First-principles data

| compound | space group | case | method | remark | result |
|---|---|---|---|---|---|
| α-cristobalite SiO2(101) surface with 4.9 single silanol groups per nm² | - | band of the Hf-O stretch of OH bonded to Hf (the lower in wavenumber of 2 such; one mode per cell) at the reacting site after the step Hf-O-H* + SiCl4 → Hf-O-SiCl3* + HCl (earlier: HfCl4 binds at O-H and loses Cl as HCl, then H2O replaces the grafted group's Cl with OH, releasing HCl (three times)), 1.6 nm² cell | DFT (PBEsol) | such values missed their lab check in r2SCAN+rVV10; the product may have lower forms | harmonic wavenumber 541 cm-1 |
| hydroxylated alpha-Al2O3 (1-102) carrying 4.1 × 10¹⁴ terminal and 4.1 × 10¹⁴ bridging OH per cm² | - | band of the bend of OH bonded to Al (5 modes per cell), 1.2 nm² cell | r²SCAN+rVV10 | such values missed their lab check in r2SCAN+rVV10 | harmonic vibrational frequency (intensity-weighted average) 758 cm-1; harmonic wavenumber ν̃ of the deuterated analogue (D instead of H) 587 cm-1 |
| β-Si3N4(0001) with NH2 and NH coverages of 6.0 and 6.0 nm⁻² | - | band of the wag of NH2 bonded to Hf and Si (one mode per cell) at the reacting site after the step N-H* + Hf(NMe2)4 → N-Hf(NMe2)3* + HNMe2, 1.5 nm² cell | rev-vdW-DF2 | such values missed their lab check in r2SCAN+rVV10; the product may have lower forms | harmonic wavenumber 820 cm-1 |
| 4H-SiC | P63mc | interstitial N, 4H polytype, charge +1, C1 but nearly Cs symmetry, local vibrational mode: the 3rd highest of 3, in a phonon gap | HSE06 at r²SCAN's lattice | its lab check passed, but had no case like this | harmonic wavenumber 646 cm-1 |
| hydroxylated monoclinic HfO2(-111), with 2.3 terminal OH and 2.3 bridging OH per nm² | - | band of the bend of CH bonded to two C (mixed with the C-C stretch of CH bonded to two C; the highest in wavenumber of 9 such; one mode per cell) at the reacting site after the step OH* + aniline → NHPh* + H2O, 1.3 nm² cell | r²SCAN+rVV10 | such values missed their lab check in r2SCAN+rVV10; the product may have lower forms | harmonic wavenumber 1511 cm-1; harmonic wavenumber ν̃ of the deuterated analogue (D instead of H) 1402 cm-1 |
| H–Si(100)(2×1) with one Si–H bond per dimer atom | - | band of the antisymmetric deformation of CH3 bonded to C (2 modes per cell) at the reacting site after the step Si-H* + Si(nPr)(OMe)3 → Si-Si(nPr)(OMe)2* + MeOH, 1.2 nm² cell | rev-vdW-DF2 | the product may have lower forms | harmonic vibrational frequency (intensity-weighted average) 1443 cm-1 |
| diamond(111), with one H on each top C atom | - | band of the C-H stretch of CH bonded to three C (4 modes per cell) at the reacting site before the step C-H* + SiMe3(NMe2) → C-SiMe3* + HNMe2, 0.9 nm² cell | r²SCAN+rVV10 | - | harmonic vibrational frequency (intensity-weighted average) 2926 cm-1; 0→1 transition wavenumber (Morse oscillator estimate) 2790 cm-1; harmonic wavenumber ν̃ of the deuterated analogue (D instead of H) 2151 cm-1 |
| c-In2O3 | - | complex of a hydrogen interstitial and interstitial oxygen (H_{i}–O_{i}), charge -1, C3 symmetry, local vibrational mode: the highest of 5, mainly a stretch of O-H | PBEsol at r²SCAN's lattice | - | harmonic wavenumber 3538 cm-1 |
| Cu2O | #224 | complex of a sodium-on-copper substitution and a hydrogen interstitial (Na_{Cu}–H_{i}), charge 0, C1 but nearly Cs symmetry, local vibrational mode: the 3rd highest of 3 | HSE06 at r²SCAN's lattice | - | harmonic wavenumber 671 cm-1 |
| gaseous Rh(N2)⁺ | - | triplet, cation of: (dinitrogen)rhodium | ωB97X-D3(BJ) | - | harmonic vibrational frequency of mode 1 of 4 (ascending order) 224 cm-1; harmonic vibrational frequency of mode 2 of 4 (ascending order) 225 cm-1; harmonic vibrational frequency of mode 3 of 4 (ascending order) 245 cm-1; harmonic vibrational frequency of mode 4 of 4 (ascending order) 2497 cm-1 |
| zinc-blende InP | #216 | complex of a beryllium-on-indium substitution and a hydrogen interstitial (Be_{In}–H_{i}), charge 0, C3v symmetry, local vibrational mode: the 2nd highest of 7 found about its light atoms, 2-fold degenerate | PBEsol at r²SCAN's lattice | further local modes may be missing | vibrational wavenumber in the harmonic approximation using a cell with 64 sites and a single k point 563 cm-1 |
| zircon (ZrSiO4) | - | complex of a fluorine-on-oxygen substitution and a hydrogen interstitial (F_{O}–H_{i}), charge -1, C1 symmetry, local vibrational mode: the 3rd highest of 4, a bend or wag of H across its bond to Si, in a phonon gap | RPBE at r²SCAN's lattice | its lab check passed, but had no case like this | harmonic wavenumber 807 cm-1 |